Computed values

Mg5HgS4Te2 in R3, #146 by PBEsol → static ε_r 9.5